Relaxed structures from a DFT study of Al(CH3CH(CH2)CH3)(acac) adsorbed on Al/Cu-terminated θ-CuAl2(101)

They can include metastable forms and reference structures, such as a clean host or a free molecule. Learned potentials proposed many of the starting structures, and made any amorphous part.

A slab (Al65C9Cu32H16O2), relaxed in rev-vdW-DF2 with the first 40 atoms held:
124
Lattice="14.366 0 0 -5.9777 13.0633 0 0 0 25" pbc="T T F"
Al 4.841 0.175 6
Al 9.481 1.808 6
Al -0.245 3.441 6
Al 4.395 5.074 6
Al 9.035 6.707 6
Al -0.691 8.339 6
Al 3.949 9.972 6
Al 8.589 11.605 6
Cu 0.677 1.055 6.348
Cu 5.317 2.688 6.348
Cu 9.958 4.321 6.348
Cu 0.232 5.954 6.348
Cu 4.872 7.587 6.348
Cu 9.512 9.22 6.348
Cu -0.214 10.852 6.348
Cu 4.426 12.485 6.348
Al 12.49 0.901 6.696
Al 2.764 2.534 6.696
Al 7.404 4.167 6.696
Al -2.322 5.8 6.696
Al 2.318 7.433 6.696
Al 6.958 9.066 6.696
Al -2.768 10.699 6.696
Al 1.872 12.332 6.696
Al 7.045 1.556 7.896
Al 11.685 3.189 7.896
Al 1.959 4.822 7.896
Al 6.599 6.455 7.896
Al -3.127 8.088 7.896
Al 1.513 9.721 7.896
Al 6.153 11.353 7.896
Al -3.573 12.986 7.896
Cu 4.492 1.402 8.244
Cu 9.132 3.035 8.244
Cu -0.594 4.668 8.244
Cu 4.046 6.301 8.244
Cu 8.686 7.934 8.244
Cu -1.04 9.567 8.244
Cu 3.6 11.2 8.244
Cu 8.24 12.833 8.244
Al 10.036 0.648 8.586
Al 0.29 2.273 8.575
Al 4.928 3.913 8.584
Al 9.566 5.549 8.601
Al -0.14 7.166 8.595
Al 4.519 8.823 8.578
Al 9.162 10.448 8.581
Al -0.583 12.074 8.595
Al 2.732 2.459 9.721
Al 7.381 4.091 9.733
Al 6.95 9.04 9.742
Al 1.865 12.287 9.748
Al 12.468 0.857 9.765
Al -2.356 5.748 9.763
Al 2.307 7.427 9.755
Al -2.786 10.645 9.77
Cu 3.633 0.085 10.142
Cu -1.469 3.36 10.147
Cu -1.918 8.255 10.136
Cu 7.397 11.553 10.111
Cu 8.274 1.717 10.152
Cu 3.182 5.015 10.184
Cu 7.794 6.651 10.198
Cu 2.764 9.889 10.157
Al 5.732 1.482 10.5
Al 10.341 3.158 10.519
Al 0.606 4.774 10.519
Al 9.906 8.062 10.515
Al 0.162 9.702 10.48
Al 4.833 11.32 10.515
Al -4.891 12.95 10.504
Al 5.187 6.543 10.551
Al 4.885 3.815 11.578
Al -0.245 7.104 11.633
Al 9.959 0.574 11.669
Al 0.206 2.187 11.653
Al 9.508 5.489 11.661
Al 9.079 10.387 11.653
Al -0.669 12.017 11.675
Cu 2.322 3.548 11.947
Al 4.374 8.87 11.898
Cu 6.597 10.182 11.941
Cu 7.438 0.32 12.042
Cu 12.055 1.98 12.042
Cu 6.982 5.188 11.961
Cu -2.757 6.879 12.041
Cu 1.78 8.54 12.008
Cu -3.185 11.768 12.043
Al 2.749 1.19 12.348
Al 2.333 6.123 12.288
Al 1.857 10.996 12.319
Al 6.53 12.655 12.349
Al 7.382 2.818 12.351
Al 12.026 4.484 12.35
Al 6.811 7.742 12.398
Al -2.769 9.373 12.356
O 4.428 8.576 13.774
O 2.952 6.327 14.037
C 5.615 7.804 14.193
Al 2.686 8.201 14.242
H 3.447 3.736 14.537
C 4.098 5.777 14.653
C 5.26 6.462 14.7
H 6.64 9.613 14.818
H 0.424 10.324 14.835
H 6.079 5.954 15.22
C 6.363 8.632 15.233
H 2.952 11.035 15.166
C 3.841 4.452 15.281
H 7.285 8.117 15.548
H 4.759 4.036 15.717
C 0.357 10.303 15.937
H 3.076 4.543 16.07
C 2.13 8.501 16.111
H 5.734 8.794 16.126
H -0.433 9.583 16.201
H 1.323 7.775 16.323
C 2.78 10.948 16.255
H 0.037 11.303 16.268
C 1.699 9.908 16.559
H 2.494 11.947 16.619
H 2.999 8.166 16.711
H 3.742 10.677 16.718
H 1.557 9.893 17.658

A slab (Al65C9Cu32H16O2), relaxed in rev-vdW-DF2 with the first 40 atoms held:
124
Lattice="14.366 0 0 -5.9777 13.0633 0 0 0 25" pbc="T T F"
Al 4.841 0.175 6
Al 9.481 1.808 6
Al -0.245 3.441 6
Al 4.395 5.074 6
Al 9.035 6.707 6
Al -0.691 8.339 6
Al 3.949 9.972 6
Al 8.589 11.605 6
Cu 0.677 1.055 6.348
Cu 5.317 2.688 6.348
Cu 9.958 4.321 6.348
Cu 0.232 5.954 6.348
Cu 4.872 7.587 6.348
Cu 9.512 9.22 6.348
Cu -0.214 10.852 6.348
Cu 4.426 12.485 6.348
Al 12.49 0.901 6.696
Al 2.764 2.534 6.696
Al 7.404 4.167 6.696
Al -2.322 5.8 6.696
Al 2.318 7.433 6.696
Al 6.958 9.066 6.696
Al -2.768 10.699 6.696
Al 1.872 12.332 6.696
Al 7.045 1.556 7.896
Al 11.685 3.189 7.896
Al 1.959 4.822 7.896
Al 6.599 6.455 7.896
Al -3.127 8.088 7.896
Al 1.513 9.721 7.896
Al 6.153 11.353 7.896
Al -3.573 12.986 7.896
Cu 4.492 1.402 8.244
Cu 9.132 3.035 8.244
Cu -0.594 4.668 8.244
Cu 4.046 6.301 8.244
Cu 8.686 7.934 8.244
Cu -1.04 9.567 8.244
Cu 3.6 11.2 8.244
Cu 8.24 12.833 8.244
Al 10.046 0.635 8.623
Al 0.318 2.279 8.594
Al 4.948 3.92 8.578
Al 9.579 5.539 8.597
Al -0.147 7.174 8.581
Al 4.472 8.804 8.576
Al 9.127 10.452 8.584
Al -0.56 12.078 8.569
Al 6.926 9.003 9.683
Al -2.791 10.657 9.728
Al 12.49 0.874 9.753
Al 2.757 2.492 9.755
Al 7.382 4.109 9.768
Al -2.352 5.764 9.762
Al 2.29 7.367 9.765
Al 1.851 12.279 9.773
Cu 3.653 0.119 10.144
Cu -1.466 3.39 10.127
Cu 7.819 6.631 10.149
Cu -1.928 8.264 10.137
Cu 2.727 9.885 10.143
Cu 8.289 1.725 10.151
Cu 3.178 4.979 10.155
Cu 7.407 11.531 10.231
Al 5.747 1.534 10.507
Al 10.35 3.195 10.488
Al 0.635 4.791 10.502
Al 5.271 6.373 10.502
Al 0.183 9.683 10.506
Al 4.794 11.354 10.52
Al -4.876 12.931 10.498
Al 9.795 8.188 10.596
Al 0.188 2.233 11.604
Al 9.503 5.51 11.649
Al 4.358 8.67 11.626
Al -0.58 12.038 11.612
Al 9.997 0.614 11.715
Al 4.851 3.814 11.69
Al -0.243 7.101 11.654
Cu 6.415 10.03 11.882
Cu 12.036 2.046 11.998
Cu 2.34 3.561 12.029
Cu 6.975 5.219 12.036
Cu -2.782 6.91 12.021
Cu 1.861 8.489 12.036
Al 8.953 10.549 12.014
Cu -3.04 11.785 11.962
Cu 7.476 0.348 12.051
Al 6.934 7.708 12.336
Al -2.801 9.406 12.285
Al 6.65 12.756 12.338
Al 7.413 2.843 12.357
Al 12.03 4.522 12.355
Al 2.293 6.088 12.361
Al 1.896 11.004 12.351
Al 2.516 1.162 12.564
O 8.747 11.359 13.742
C 7.562 12.147 14.136
Al -3.895 11.807 14.219
O 1.84 0.591 14.277
H 6.385 10.346 14.467
C 13.885 0.352 14.827
C 0.664 1.065 14.885
H 1.213 3.134 14.888
H 9.573 9 14.957
H -2.307 9.3 15.02
C 6.667 11.267 15.002
H 13.032 0.803 15.342
H 5.741 11.801 15.266
C 0.847 2.364 15.59
H 10.353 7.685 15.862
C 10.16 8.769 15.862
C -2.902 9.568 15.922
H 7.185 10.98 15.935
C -3.163 11.083 15.895
H -0.097 2.711 16.029
H -2.221 11.628 16.093
H 1.603 2.27 16.386
H 9.525 9.002 16.734
H -3.849 11.355 16.722
H -1.856 8.072 17.128
C -2.07 9.153 17.139
H -1.11 9.69 17.165
H -2.61 9.383 18.072

A slab (Al65C9Cu32H16O2), relaxed in rev-vdW-DF2 with the first 40 atoms held:
124
Lattice="14.366 0 0 -5.9777 13.0633 0 0 0 25" pbc="T T F"
Al 4.841 0.175 6
Al 9.481 1.808 6
Al -0.245 3.441 6
Al 4.395 5.074 6
Al 9.035 6.707 6
Al -0.691 8.339 6
Al 3.949 9.972 6
Al 8.589 11.605 6
Cu 0.677 1.055 6.348
Cu 5.317 2.688 6.348
Cu 9.958 4.321 6.348
Cu 0.232 5.954 6.348
Cu 4.872 7.587 6.348
Cu 9.512 9.22 6.348
Cu -0.214 10.852 6.348
Cu 4.426 12.485 6.348
Al 12.49 0.901 6.696
Al 2.764 2.534 6.696
Al 7.404 4.167 6.696
Al -2.322 5.8 6.696
Al 2.318 7.433 6.696
Al 6.958 9.066 6.696
Al -2.768 10.699 6.696
Al 1.872 12.332 6.696
Al 7.045 1.556 7.896
Al 11.685 3.189 7.896
Al 1.959 4.822 7.896
Al 6.599 6.455 7.896
Al -3.127 8.088 7.896
Al 1.513 9.721 7.896
Al 6.153 11.353 7.896
Al -3.573 12.986 7.896
Cu 4.492 1.402 8.244
Cu 9.132 3.035 8.244
Cu -0.594 4.668 8.244
Cu 4.046 6.301 8.244
Cu 8.686 7.934 8.244
Cu -1.04 9.567 8.244
Cu 3.6 11.2 8.244
Cu 8.24 12.833 8.244
Al 10.046 0.645 8.596
Al 0.307 2.287 8.577
Al 4.939 3.907 8.598
Al 9.579 5.542 8.582
Al -0.168 7.172 8.576
Al 4.489 8.82 8.584
Al 9.165 10.443 8.57
Al -0.575 12.064 8.622
Al 2.286 7.37 9.682
Al 6.935 9.022 9.736
Al 1.869 12.307 9.744
Al 12.484 0.856 9.76
Al 2.742 2.476 9.767
Al 7.374 4.135 9.764
Al -2.35 5.733 9.766
Al -2.789 10.644 9.773
Cu 8.259 1.76 10.124
Cu 3.18 4.999 10.149
Cu 7.797 6.632 10.138
Cu -1.912 8.252 10.143
Cu 7.4 11.545 10.141
Cu 3.649 0.091 10.152
Cu -1.463 3.344 10.157
Cu 2.772 9.896 10.234
Al 5.709 1.564 10.488
Al 10.361 3.158 10.503
Al 0.631 4.739 10.502
Al 9.909 8.052 10.507
Al 0.16 9.722 10.523
Al 4.848 11.299 10.501
Al -4.872 12.96 10.508
Al 5.158 6.561 10.593
Al 9.908 0.605 11.61
Al 4.865 3.88 11.649
Al -0.277 7.039 11.622
Al 9.138 10.404 11.619
Al 0.212 2.18 11.688
Al 9.484 5.469 11.653
Al -0.614 12.042 11.711
Cu 1.784 8.395 11.883
Cu 7.393 0.42 11.996
Cu 12.065 1.924 12.033
Cu 2.336 3.585 12.034
Cu 6.944 5.282 12.029
Cu -2.776 6.855 12.034
Al 4.316 8.914 12.045
Cu 6.673 10.159 11.966
Cu -3.141 11.777 12.05
Al 2.298 6.073 12.337
Al 6.914 7.771 12.301
Al 2.062 11.152 12.325
Al 2.772 1.208 12.356
Al 7.393 2.893 12.354
Al 12.019 4.453 12.362
Al -2.746 9.37 12.35
Al 6.25 12.588 12.581
O 4.107 9.709 13.789
C 2.919 10.519 14.139
Al 5.841 10.171 14.24
O 5.572 12.019 14.291
H 1.68 8.745 14.379
H 10.943 1.49 14.945
C 1.95 9.654 14.94
C 3.258 11.774 14.854
C 4.402 12.488 14.911
H 1.021 10.211 15.142
H 2.406 12.218 15.377
H 4.542 7.722 15.539
H 7.605 8.87 15.455
C 10.572 0.713 15.635
H 6.052 6.802 15.732
C 6.765 9.476 15.845
H 2.387 9.343 15.905
H 9.63 1.059 16.08
C 5.318 7.428 16.265
H 7.238 10.351 16.331
H 11.327 0.6 16.43
C 5.986 8.657 16.889
H 4.241 9.969 16.934
H 4.835 6.803 17.032
H 6.712 8.289 17.64
C 4.971 9.528 17.633
H 5.469 10.36 18.154
H 4.411 8.945 18.38

A slab (Al65C9Cu32H16O2), relaxed in rev-vdW-DF2 with the first 40 atoms held:
124
Lattice="14.366 0 0 -5.9777 13.0633 0 0 0 25" pbc="T T F"
Al 4.841 0.175 6
Al 9.481 1.808 6
Al -0.245 3.441 6
Al 4.395 5.074 6
Al 9.035 6.707 6
Al -0.691 8.339 6
Al 3.949 9.972 6
Al 8.589 11.605 6
Cu 0.677 1.055 6.348
Cu 5.317 2.688 6.348
Cu 9.958 4.321 6.348
Cu 0.232 5.954 6.348
Cu 4.872 7.587 6.348
Cu 9.512 9.22 6.348
Cu -0.214 10.852 6.348
Cu 4.426 12.485 6.348
Al 12.49 0.901 6.696
Al 2.764 2.534 6.696
Al 7.404 4.167 6.696
Al -2.322 5.8 6.696
Al 2.318 7.433 6.696
Al 6.958 9.066 6.696
Al -2.768 10.699 6.696
Al 1.872 12.332 6.696
Al 7.045 1.556 7.896
Al 11.685 3.189 7.896
Al 1.959 4.822 7.896
Al 6.599 6.455 7.896
Al -3.127 8.088 7.896
Al 1.513 9.721 7.896
Al 6.153 11.353 7.896
Al -3.573 12.986 7.896
Cu 4.492 1.402 8.244
Cu 9.132 3.035 8.244
Cu -0.594 4.668 8.244
Cu 4.046 6.301 8.244
Cu 8.686 7.934 8.244
Cu -1.04 9.567 8.244
Cu 3.6 11.2 8.244
Cu 8.24 12.833 8.244
Al 10.035 0.647 8.586
Al 0.29 2.273 8.576
Al 4.928 3.913 8.586
Al 9.566 5.548 8.6
Al -0.14 7.166 8.594
Al 4.518 8.823 8.577
Al 9.162 10.448 8.581
Al -0.581 12.075 8.595
Al 2.732 2.462 9.724
Al 7.381 4.089 9.733
Al 6.95 9.039 9.741
Al 12.467 0.858 9.766
Al -2.356 5.749 9.762
Al 2.308 7.423 9.752
Al -2.786 10.647 9.768
Al 1.867 12.283 9.757
Cu 3.631 0.087 10.142
Cu -1.469 3.361 10.147
Cu -1.919 8.255 10.136
Cu 7.396 11.553 10.11
Cu 8.273 1.715 10.153
Cu 3.181 5.016 10.187
Cu 7.796 6.648 10.197
Cu 2.763 9.892 10.157
Al 5.732 1.484 10.501
Al 10.342 3.157 10.519
Al 0.606 4.775 10.517
Al 5.192 6.535 10.548
Al 9.905 8.063 10.515
Al 0.158 9.704 10.475
Al 4.833 11.321 10.516
Al -4.893 12.954 10.504
Al 4.883 3.815 11.585
Al -0.247 7.103 11.63
Al 9.959 0.575 11.669
Al 0.206 2.19 11.655
Al 9.509 5.489 11.661
Al 9.079 10.388 11.651
Al -0.676 12.018 11.675
Al 4.381 8.862 11.875
Cu 6.599 10.181 11.94
Cu 7.438 0.316 12.045
Cu 12.056 1.981 12.042
Cu 2.322 3.554 11.953
Cu 6.984 5.185 11.961
Cu -2.758 6.88 12.04
Cu 1.779 8.536 11.991
Cu -3.189 11.771 12.042
Al 2.749 1.194 12.348
Al 12.028 4.486 12.349
Al 2.323 6.12 12.303
Al 1.824 10.984 12.339
Al 6.529 12.654 12.349
Al 7.381 2.815 12.352
Al 6.818 7.738 12.395
Al -2.766 9.376 12.353
O 4.438 8.575 13.755
O 2.933 6.349 14.064
C 5.619 7.801 14.185
Al 2.694 8.223 14.216
H 3.417 3.758 14.562
C 4.082 5.795 14.672
C 5.253 6.465 14.7
H 6.648 9.61 14.807
H 3.587 10.926 15.071
H 6.071 5.951 15.215
C 6.362 8.633 15.226
H 1.1 10.615 15.234
C 3.82 4.472 15.303
H 7.278 8.115 15.552
H 4.738 4.05 15.734
C 2.005 8.793 15.964
C 3.039 11.109 16.012
H 3.06 4.568 16.096
H 1.071 8.231 16.147
H 5.727 8.804 16.113
C 1.738 10.304 16.089
H 2.846 12.191 16.078
H 2.712 8.476 16.756
H 3.712 10.831 16.841
H 0.014 10.099 17.413
C 0.969 10.643 17.369
H 0.753 11.721 17.434
H 1.558 10.361 18.258
